We ran r2SCAN on r2SCAN+rVV10 geometries on Se-site-doped 2H-WSe$_{2}$ (P63/mmc) with an atomic ratio O/(Se + O) of 1% (3.2×10²⁰ cm⁻³) (layered crystal in bulk form, neutral dopant superlattice, r2SCAN+rVV10 cell parameters of the undoped host, SOC excluded) (remark: not checked against measurements) and found that its host-core-aligned shift of the valence band maximum (VBM) with doping is 0.022 eV, its spectral weight retained by the valence band edge is 98 %, its O character of the VBM is 0.7 %, its E$_{C}$(doped) − E$_{C}$(undoped) with the host cores aligned is 0.018 eV, its CBM spectral weight is 97 % and its fraction of the conduction band edge state on oxygen is 0.2 %.
We ran LAK on r2SCAN geometries on rutile GeO2 (P42/mnm) with F on 2.08% of the O sites (1.5×10²¹ cm⁻³) (periodic array of neutral dopants, at the undoped r2SCAN lattice, no spin-orbit coupling) (remark: not checked against measurements) and found that its host-core-aligned shift of the valence band maximum (VBM) with doping is -0.059 eV, its spectral weight retained by the valence band edge is 98 %, its F character of the VBM is 0.2 %, its E$_{C}$(doped) − E$_{C}$(undoped) with the host cores aligned is -0.126 eV, its CBM spectral weight is 99 % and its fraction of the conduction band edge state on fluorine is 0.6 %.
When Si (Fd-3m) with Ti on 1.56% of the Si sites (7.7×10²⁰ cm⁻³) (periodic array of neutral dopants, at the undoped r2SCAN lattice, no spin-orbit coupling) is calculated with HSE06 on r2SCAN geometries (remark: not checked against measurements), the host-core-aligned shift of the valence band maximum (VBM) with doping is -0.102 eV, the spectral weight retained by the valence band edge is 92 %, the Ti character of the VBM is 11 %, the E$_{C}$(doped) − E$_{C}$(undoped) with the host cores aligned is -0.061 eV, the CBM spectral weight is 78 % and the fraction of the conduction band edge state on titanium is 28 %.
When SiGe (F-43m) with V on 3.12% of the Ge sites (7.3×10²⁰ cm⁻³) (ordered alloy, periodic array of neutral dopants, at the undoped r2SCAN lattice, no spin-orbit coupling) is calculated with LAK on r2SCAN geometries (remark: not checked against measurements), the host-core-aligned shift of the valence band maximum (VBM) with doping is -0.054 eV, the spectral weight retained by the valence band edge is 88 %, the V character of the VBM is 12 %, the valence band edge spin splitting (minority minus majority) is 0.123 eV, the E$_{C}$(doped) − E$_{C}$(undoped) with the host cores aligned is 0.053 eV and the CBM spectral weight is 79 %.
When ZnSe (F-43m) with Br on 3.12% of the Se sites (6.9×10²⁰ cm⁻³) (periodic array of neutral dopants, at the undoped r2SCAN lattice, no spin-orbit coupling) is calculated with LAK on r2SCAN geometries (remark: not checked against measurements), the host-core-aligned shift of the valence band maximum (VBM) with doping is -0.063 eV, the spectral weight retained by the valence band edge is 97 %, the Br character of the VBM is 0.8 %, the E$_{C}$(doped) − E$_{C}$(undoped) with the host cores aligned is -0.071 eV, the CBM spectral weight is 99 % and the fraction of the conduction band edge state on bromine is 1.2 %.
When crystalline Si$_{3}$Ge (P-4m2) with 7.5×10²⁰ cm⁻³ of Tl impurities at 2.08% Si-site occupancy (long-range-ordered alloy, q = 0 dopant with periodic images, nearest neighbors 2 Si and 2 Ge, r2SCAN lattice of the undoped host, site point group mm2, no SOC) is calculated with r2SCAN meta-GGA (remark: not checked against measurements; another form is close in energy, and other methods may prefer it), the host-core-aligned shift of the valence band maximum (VBM) with doping is 0.182 eV, the spectral weight retained by the valence band edge is 86 %, the Tl character of the VBM is 6.1 %, the E$_{C}$(doped) − E$_{C}$(undoped) with the host cores aligned is 0.047 eV, the CBM spectral weight is 96 % and the fraction of the conduction band edge state on thallium is 0.9 %.